When the (H(i) + As(Si)) complex in low quartz (silicon dioxide) (total magnetization (μB): 1 for q = -1, 0 for q = -2, metastable minimum for q = -2) is calculated with DFT-r2SCAN (remark: it has rearranged away from the named sites; one charge is never the lowest (negative U); the pair isn't bound at some charges; one vibration describes it poorly; one charge would lose its carrier to a band; such values missed their lab check), the Huang–Rhys S of the final charge state -1 after a vertical transition at the geometry of charge state -2 is 88, the effective mode energy in charge state -1, one-dimensional -1/-2 configuration coordinate is 17 meV, the Huang–Rhys S of the final charge state -2 after a vertical transition at the geometry of charge state -1 is 51, the effective mode energy in charge state -2, one-dimensional -1/-2 configuration coordinate is 18 meV and the full width at half maximum of the emission band at 0 K for hole capture at charge -2 is 0.59 eV.
When Tc on Hf's site in monoclinic HfO2 (net spin 1 μB at charge -2 and 0 μB at charge -3) is calculated with DFT-r2SCAN (remark: one charge is never the lowest (negative U); a lower electronic state was found; one vibration describes it poorly; such values missed their lab check), the Huang–Rhys S of the final charge state -2 after a vertical transition at the geometry of charge state -3 is 49, the effective mode energy in charge state -2, one-dimensional -2/-3 configuration coordinate is 21 meV, the Huang–Rhys S of the final charge state -3 after a vertical transition at the geometry of charge state -2 is 42 and the effective mode energy in charge state -3, one-dimensional -2/-3 configuration coordinate is 24 meV.
We ran DFT-HSE06 on Ge on N's site in β-Si3N4 (P63/m) (on the N site with 3 Si neighbours at a mean 1.74 Å, net spin 1 μB at charge 0 and 0 μB at charge -1, in a metastable form at charge 0) (remark: one charge is never the lowest (negative U); it has rearranged away from the named sites; one vibration describes it poorly; such values missed their lab check) and found that its Huang–Rhys S of the final charge state 0 after a vertical transition at the geometry of charge state -1 is 59, its effective mode energy in charge state 0, one-dimensional 0/-1 configuration coordinate is 15 meV, its Huang–Rhys S of the final charge state -1 after a vertical transition at the geometry of charge state 0 is 68, its effective mode energy in charge state -1, one-dimensional 0/-1 configuration coordinate is 18 meV and its 0 K emission peak width (FWHM) for capture of a CBM electron by the 0 charge state is 0.47 eV.